According to DFT-PBEsol, Fe replacing Co in CrMn2Co (space group No. 225) (1 of 8 replaced) (remark: doubtful) has a density of states within about 0.4 eV of the Fermi level of 0.696 states/eV per atom, a spin polarisation near the Fermi level of 37.91 %, a net spin moment of the cell of 37.88 μB and a largest spin moment on one atom of 2.304 μB.
At the DFT (r2SCAN) level, Cu replacing Pd (next to 8 Pd and 4 W) in WPd7 (space group No. 139) (doped with 7.14% copper) shows a density of states within about 0.4 eV of the Fermi level of 0.791 states/eV per atom.